| Compound | Symmetry | Case | Method | Remark | Result |
|---|---|---|---|---|---|
| Si(111) surface with every top-layer atom capped by a single Cl | - | recoil ejection of SiCl from the surface, kick 25° from the outward normal at a random open azimuth to the group SiCl as a whole, which has 3 Si-Si bonds to the surface and whose Si lies 2.06 Å below the highest atom, 1.15 nm² cell at 0 K, one trajectory after a recoil of 9.819 eV | r²SCAN molecular dynamics | - | change in potential energy ΔU at t = 11.27 fs 1.13 eV; change in potential energy ΔU at t = 21.69 fs 2.82 eV; change in potential energy ΔU at t = 37.35 fs 4.76 eV; change in potential energy ΔU at t = 54.16 fs 5.60 eV; change in potential energy ΔU at t = 71.31 fs 5.68 eV; change in potential energy ΔU at t = 92.53 fs 6.39 eV |
| gaseous RuH2(C2H5)Cp(CO) | - | - | ωB97X-D3(BJ) | a species has a lower, rearranged form | dipole moment 2.80 D |
| Ge + Ir system (two neutral atoms in free space) | - | lowest electronic state found, relative to the separate atoms | scalar-relativistic ωB97M-V | not checked against measurements | pair potential V(r) at r = 0.35 Å 8488.8 eV; pair potential V(r) at r = 0.4 Å 5791.5 eV; pair potential V(r) at r = 0.45 Å 4083.1 eV; pair potential V(r) at r = 0.5 Å 2929.9 eV; pair potential V(r) at r = 0.6 Å 1531.2 eV; pair potential V(r) at r = 0.7 Å 844.4 eV |
| a-In–Ga–Zn–O with cation ratio In:Ga:Zn = 1:1:4 | - | O atom (neighbours Zn at 1.92 Å (which has 4 O), Zn at 2.00 Å (4 O), Zn at 2.01 Å (4 O), Zn at 2.05 Å (4 O); 2.42 Å from the defect) at an O vacancy (charge +2; the missing O was bonded to 1 Ga and 3 Zn; nearest metals Zn at 2.2 Å, Zn at 2.4 Å, Ga at 2.4 Å, Zn at 2.6 Å and Ga at 3.1 Å) | r²SCAN with a full core hole | such values missed their lab check; a learned potential made the glass | shift in the O K-edge absorption threshold with respect to the same atom without the defect 0.00 eV; shift of the intensity-weighted mean energy of the O K-edge absorption vs. the same atom with the defect absent -0.26 eV |
| reaction Ti(C6H6)2* → Ti(C6H6)* + C6H6* on Si-terminated C54-TiSi2(111) precovered with 17.6 Si per nm² | - | 1.82 nm² cell | harmonic transition-state theory on RPBE//rev-vdW-DF2 | the surface itself rearranges; the layer rearranges into a lower form than its reference; an adsorbed state may be short-lived; the layer is metastable; DFT didn't follow the whole path | log10 of the reverse rate constant in s⁻¹ at 300 °C, per site at unit coverages -3.8 |
| atomic O on the mixed Si/Ti-terminated Ti5Si3(0001) surface | - | - | optB88-vdW//rev-vdW-DF2 | the same calculation in rev-vdW-DF2 missed its lab check; the program warned about an electronic state; an adsorbed atom has sunk below the surface | formation energy w.r.t. H2O(g) + H2(g) -3.63 eV |
| alpha-Al2O3 | R-3c | Co_i, charge +3 | r2SCAN | - | mean Bader charge on 6 O atoms at 1.9 Å from the defect centre -1.49 e; mean Bader charge on 2 Al atoms at 2.3 Å from the defect centre 2.50 e; mean Bader charge on 6 Al atoms at 2.8 Å from the defect centre 2.51 e; O Bader charge (one atom, 3.3 Å from the defect center) -1.67 e |
| pseudomorphic Rh overlayer on Pt(100) | - | - | RPBE | the same calculation in r2SCAN+rVV10 missed its lab check on wetting | energy change per atom on transferring metal from its unstrained bulk to monolayer 1 (negative when it wets) 0.30 eV; excess surface energy of the monolayer-covered substrate over the bare substrate, bulk-metal reference 0.60 J/m^2; adsorption energy per atom of the first monolayer, free-atom reference (positive = exothermic) 4.69 eV; energy per atom to bury the first monolayer beneath the top substrate layer -0.40 eV |
| Ir(CH2CHCH2)(CO)3* → Ir(CO)3* + CH2CHCH2* on Ir(111) | - | - | rev-vdW-DF2 | this method puts whole depositions too far uphill; a bond is so stretched that an adsorbate may be little more than its pieces; a ligand is bound by another atom than usual | ΔE_rxn (species adsorbed separately) -0.43 eV |
| the aqueous cleavage of the Ga-Sb bond of GaCl2(H2O)-SbH2 (a cluster model of GaSb) by water | - | 3 further explicit waters, in pure water, hydrolysis | r²SCAN-D4/SMD//B3LYP-D4 | this method missed its lab check; includes the metal's uptake of water; the metal may hold too few waters | ΔG(separated reactants → reactant complex) at 25 °C -10.0 kJ mol⁻¹; ΔG‡ of the first step (H transfer) measured from the separated reactants at 25 °C 76.1 kJ mol⁻¹; relative Gibbs free energy of the intermediate at 25 °C (bond not yet cleaved, nothing new on the metal centre apart from water, separated reactants = 0) 57.8 kJ mol⁻¹; G(TS2) − G(separated reactants) for the Ga–Sb bond-breaking step at 25 °C 62.2 kJ mol⁻¹; Gibbs energy ΔG of the post-reactive complex relative to the reactants at infinite separation (25 °C) 6.3 kJ mol⁻¹ |
| monoclinic HfO2 | - | V_O-Si_Hf pair, charge +2, on the O site with 3 Hf at 2.04 to 2.14 Å and the O site with 4 Hf at 2.14 to 2.25 Å | r2SCAN | - | mean Bader charge on 3 O atoms at 3.5 Å from the defect centre -1.30 e; Hf Bader charge (one atom, 4.7 Å from the defect center) 2.67 e; O Bader charge (one atom, 4.8 Å from the defect center) -1.32 e |
| melt-quenched amorphous InGaZnO4 (quench rate 3 K/ps) | - | In atom (bonded to 5 O; 3.54 Å from the defect) at interstitial H (charge +1; as a hydroxyl; nearest metals Ga at 2.3 Å, Zn at 2.4 Å, Zn at 2.5 Å, Ga at 2.6 Å and Zn at 3.2 Å) | r2SCAN | not checked against measurements; a learned potential made the glass; without the cell's charged background, about 0.2 eV higher per unit of positive charge; with the core hole its sign may differ | initial-state In 1s core-level binding energy shift relative to the In average in the defect-free film 0.48 eV; initial-state contribution to the In 1s binding energy shift, referenced to the same atom with no defect present -0.02 eV |
| bare monoclinic WO3(001) | - | ordered monolayer of the carboxylic acid C5H10O2 (R-COOH → RCOO* + H*, R = butyl, H* on a surface anion) | optB88-vdW on rev-vdW-DF2 geometries | this kind of calculation missed its lab check; at one density or more, protons moved, so the layer isn't quite the equation's product | grafting density σ with the lower energy per molecule (tested at 1.84 and 3.69) 1.84 molecules/nm² |
| alpha-quartz SiO2 | P3221 | Zn_i, in the growth that favours it most, with chemical potentials relative to the elements of 0 eV for Zn | r²SCAN with HSE06 band edges | a lower state may be missing; an unsure finite-size correction; not checked against measurements | ΔEf(q = +2) with the Fermi energy at the VBM -5.20 eV; defect formation energy E^f for a mid-gap Fermi level 2.59 eV |
| anatase TiO2 (112) (bulk I41/amd, free-standing slab, 6 cation layers) | - | at +2% biaxial strain, bare | r²SCAN+rVV10 | not checked against measurements | σxx of the identically strained bulk (x ∥ 5.45 Å in-plane lattice vector, tensile > 0) 5.39 GPa; in-plane normal stress of the equally strained bulk transverse to the 5.45 Å lattice vector (positive in tension) 4.11 GPa; magnitude of the in-plane shear stress along the 5.45 Å cell edge in the bulk crystal at the same strain 0.00 GPa; surface stress f along the 5.45 Å cell axis (f > 0 for tension) -2.03 N/m; τ⊥ (surface stress normal to the 5.45 Å cell edge, tension positive) 0.68 N/m; surface shear stress magnitude along the 5.45 Å cell vector 0.00 N/m |
| P-site-doped InP (F-43m) with 7.3×10²⁰ S atoms per cm³ (3.7% of that sublattice) | - | periodic array of neutral dopants, at the undoped r2SCAN+rVV10 lattice, no spin-orbit coupling | LAK on r²SCAN geometries | not checked against measurements | energy shift of the top of the valence band on doping, with the cores of the host atoms lined up -0.065 eV; retained spectral weight at the valence band maximum (VBM) 97 %; S contribution to the valence band maximum 1.1 %; energy shift of the bottom of the conduction band on doping, with the cores of the host atoms lined up -0.164 eV; Bloch character retained by the conduction band edge 89 %; atom-projected weight of S at the conduction band edge EC 3.8 % |